First-principles data

Within PBEsol on r2SCAN geometries, Sn migration by the vacancy mechanism in Nb2N (space group P-31m) (on Nb's site, paired with a vacancy of Nb, rich limits set by the pure elements or spontaneous vacancies, ignoring other compounds) (remark: the same calculation in r2SCAN missed its lab check; diffusion in real samples may be far faster) is found to have a diffusion activation energy at the equilibrium vacancy concentration under Nb-rich conditions of 6.11 eV and a diffusion activation energy at the equilibrium vacancy concentration under N-rich conditions of 4.50 eV.
Vacancy-assisted Ca migration in orthorhombic Mo2C (dimolybdenum carbide) (space group Pbcn, no. 60) (on the Mo site, paired with a V_Mo, axes a < c < b, rich limits from the pure elements or spontaneous vacancy formation, competing phases ignored) was studied in RPBE on r2SCAN geometries (remark: the same calculation in r2SCAN missed its lab check; diffusion in real samples may be far faster), where its diffusion activation energy at the equilibrium vacancy concentration under Mo-rich conditions equals 4.85 eV and its diffusion activation energy at the equilibrium vacancy concentration under C-rich conditions equals 4.57 eV.
Within RPBE on r2SCAN geometries, vacancy-assisted Nb migration in cubic Mo3Al (space group Pm-3n, no. 223) (Mo-substitutional, in a pair with V_Mo, rich limits at Δμi = 0 or zero vacancy formation energy, whichever is reached first, without other compounds) (remark: the same calculation in r2SCAN missed its lab check; an upper bound; diffusion in real samples may be far faster) is found to have a diffusion activation energy at the equilibrium vacancy concentration under Mo-rich conditions of 6.26 eV and a diffusion activation energy at the equilibrium vacancy concentration under Al-rich conditions of 5.96 eV.
Vacancy-assisted Fe migration in tetragonal Ru2Al3 (space group I4/mmm, no. 139) (Ru-substitutional, in a pair with V_Ru, rich limits at Δμi = 0 or zero vacancy formation energy, whichever is reached first, without other compounds) was studied in r2SCAN (remark: this method missed its lab check; an upper bound; diffusion in real samples may be far faster), where its diffusion activation energy at the equilibrium vacancy concentration under Ru-rich conditions equals 5.74 eV and its diffusion activation energy at the equilibrium vacancy concentration under Al-rich conditions equals 3.83 eV.
Within r2SCAN, vacancy-assisted K migration in cubic Mo (molybdenum) (space group Im-3m, no. 229) (substitutional on the Mo site, paired with V_Mo) (remark: this method missed its lab check on differences between solutes) is found to have an Ea for diffusion, equilibrium cv of 3.91 eV and an activation energy of diffusion at a fixed vacancy concentration of 0.80 eV.
Vacancy-assisted Bi migration in cubic ZrN (zirconium nitride) (space group Fm-3m, no. 225) (Zr-substitutional, in a pair with V_Zr, rich limits at Δμi = 0 or zero vacancy formation energy, whichever is reached first, without other compounds) was studied in r2SCAN (remark: this method missed its lab check; diffusion in real samples may be far faster), where its diffusion activation energy at the equilibrium vacancy concentration under Zr-rich conditions equals 6.15 eV and its diffusion activation energy at the equilibrium vacancy concentration under N-rich conditions equals 3.93 eV.
Vacancy-assisted Bi migration in cubic TiN (titanium nitride) (space group Fm-3m, no. 225) (N-substitutional, in a pair with V_N, rich limits at Δμi = 0 or zero vacancy formation energy, whichever is reached first, without other compounds) was studied in RPBE on r2SCAN geometries (remark: the same calculation in r2SCAN missed its lab check; diffusion in real samples may be far faster), where its diffusion activation energy at the equilibrium vacancy concentration under Ti-rich conditions equals 2.33 eV and its diffusion activation energy at the equilibrium vacancy concentration under N-rich conditions equals 4.09 eV.
Vacancy-assisted Sn migration in tetragonal NbAl3 (niobium trialuminide) (space group I4/mmm, no. 139) (Al-substitutional, in a pair with V_Al, rich limits at Δμi = 0 or zero vacancy formation energy, whichever is reached first, without other compounds) was studied in optB86b-vdW on r2SCAN geometries (remark: the same calculation in r2SCAN missed its lab check; diffusion in real samples may be far faster), where its diffusion activation energy at the equilibrium vacancy concentration under Nb-rich conditions equals 2.13 eV and its diffusion activation energy at the equilibrium vacancy concentration under Al-rich conditions equals 2.69 eV.
Within RPBE on r2SCAN geometries, vacancy-assisted Mo migration in cubic RuSi (ruthenium monosilicide) (space group Pm-3m, no. 221) (Ru-substitutional, in a pair with V_Ru, rich limits at Δμi = 0 or zero vacancy formation energy, whichever is reached first, without other compounds) (remark: the same calculation in r2SCAN missed its lab check; may not be converged with the cell's size; an upper bound; diffusion in real samples may be far faster) is found to have a diffusion activation energy at the equilibrium vacancy concentration under Ru-rich conditions of 4.44 eV and a diffusion activation energy at the equilibrium vacancy concentration under Si-rich conditions of 3.97 eV.
Vacancy-assisted In migration in hexagonal ZrB2 (zirconium diboride) (space group P6/mmm, no. 191) (Zr-substitutional, in a pair with V_Zr, rich limits at Δμi = 0 or zero vacancy formation energy, whichever is reached first, without other compounds) was studied in optB86b-vdW on r2SCAN geometries (remark: the same calculation in r2SCAN missed its lab check; may not be converged with the cell's size; diffusion in real samples may be far faster), where its diffusion activation energy at the equilibrium vacancy concentration under Zr-rich conditions equals 10.42 eV and its diffusion activation energy at the equilibrium vacancy concentration under B-rich conditions equals 7.26 eV.
Vacancy-assisted Ag migration in cubic RhAl (rhodium aluminide) (space group Pm-3m, no. 221) (Rh-substitutional, in a pair with V_Rh, rich limits at Δμi = 0 or zero vacancy formation energy, whichever is reached first, without other compounds) was studied in RPBE on r2SCAN geometries (remark: the same calculation in r2SCAN missed its lab check; an upper bound; diffusion in real samples may be far faster), where its diffusion activation energy at the equilibrium vacancy concentration under Rh-rich conditions equals 4.53 eV and its diffusion activation energy at the equilibrium vacancy concentration under Al-rich conditions equals 2.94 eV.
Within r2SCAN, vacancy-assisted Fe migration in trigonal Ta2C (tantalum hemicarbide) (space group P-3m1, no. 164) (Ta-substitutional, in a pair with V_Ta, rich limits at Δμi = 0 or zero vacancy formation energy, whichever is reached first, without other compounds) (remark: this method missed its lab check; diffusion in real samples may be far faster) is found to have a diffusion activation energy at the equilibrium vacancy concentration under Ta-rich conditions of 8.09 eV and a diffusion activation energy at the equilibrium vacancy concentration under C-rich conditions of 7.00 eV.